Simulation summary

WC predicts that the (11-20) surface of YLuO3 (space group R3c) (5.7 Å film) (remark: doubtful: it includes the strain energy of another functional's geometry) has a surface energy of 1.23 J m-2.

PBEsol gives a substitutional vanadium impurity at the germanium site in LT-TiPtGe (25% V) (remark: doubtful) a net spin magnetization integrated over the cell of 1 Bohr magnetons.

LDA gives W4ZrTiMo2S16 (space group Amm2) a density of states N(E) averaged over approximately EF ± 0.4 eV of 0.286 states/eV per atom.

vdW-DF3-opt2 predicts that a neutral selenium vacancy defect (site 1 of 2) in rhombohedral La8GeSe4S3 (space group R-3m, rhombohedral) (32-atom cell, from the pure elements) (remark: doubtful: it includes the strain energy of another functional's geometry) has an energy of formation of 4.37 eV.